{"formula": "Zr2HfGeO8", "sg": "Pm, No. 6", "case": "neutral vacancy on the oxygen sublattice (V(O)) (site 4 of 8), 24-atom cell, from the pure elements", "xc": "DFT (PBE)", "remark": "doubtful: it includes the strain energy of another functional's geometry", "ΔE_f [eV]": 3.08}
{"formula": "TaSi5C6", "sg": "P3m1, No. 156", "case": "neutral silicon-on-tantalum antisite defect (Si(Ta)), 48-atom cell, from the pure elements", "xc": "r2SCAN meta-GGA", "ΔE_f [eV]": -0.44}
{"formula": "β-Si3N4", "case": "neutral silicon self-interstitial (Si(i)), 28-atom cell, Si-rich", "xc": "optB86b-vdW", "remark": "doubtful: it includes the strain energy of another functional's geometry", "ΔE_f [eV]": 6.03}
{"formula": "MgGePb2N4", "sg": "I-4, No. 82", "case": "neutral vacancy on the germanium sublattice (V(Ge)), 32-atom cell, from the pure elements", "xc": "PET-OMat-S (machine-learned potential)", "ΔE_f [eV]": 5.13}
{"formula": "Nb2CAs MAX phase", "sg": "P63/mmc", "case": "neutral Nb vacancy, 32-atom cell, from the pure elements", "xc": "vdW-DF-C09", "remark": "doubtful: it includes the strain energy of another functional's geometry", "ΔE_f [eV]": 3.60}
{"formula": "Pt4GeSi3", "sg": "Pmc21", "case": "neutral Si vacancy (site 2 of 3), 32-atom cell, from the pure elements", "xc": "PET-MAD-S 1.6 (machine-learned potential)", "ΔE_f [eV]": 1.28}
{"formula": "GaInO3", "sg": "R32, No. 155", "case": "neutral gallium-on-indium antisite defect (Ga(In)), 40-atom cell, from the pure elements", "xc": "DFT (PBE)", "ΔE_f [eV]": -0.59}
{"formula": "PdK2H4", "sg": "I4/mmm, No. 139", "case": "neutral vacancy on the palladium sublattice (V(Pd)), 35-atom cell, from the pure elements", "xc": "PET-OMat-S (machine-learned potential)", "ΔE_f [eV]": 0.47}
{"formula": "SiGe7", "sg": "P3m1, No. 156", "case": "neutral silicon-on-germanium antisite defect (Si(Ge)) (site 3 of 7), 72-atom cell, Si-rich", "xc": "DFT (PBEsol)", "ΔE_f [eV]": 0.03}
{"formula": "ZnCdSSe", "sg": "P3m1, No. 156", "case": "neutral selenium-on-sulfur antisite defect (Se(S)), under -1.5% of biaxial strain in the (0001) plane (on the ordered crystal's own axes), 36-atom cell, from the pure elements", "xc": "MACE-MPA-0 (machine-learned potential)", "ΔE_f [eV]": 0.17}
{"formula": "InPS4", "sg": "I-4", "case": "neutral In-on-P antisite, 30-atom cell, from the pure elements", "xc": "MACE-MPA-0 (machine-learned potential)", "ΔE_f [eV]": 2.04}
{"formula": "ZrHfS2Te2", "sg": "Pm, No. 6", "case": "neutral zirconium-on-hafnium antisite defect (Zr(Hf)) (site 2 of 2), 24-atom cell, from the pure elements", "xc": "PBE+D3(BJ)", "ΔE_f [eV]": -0.09}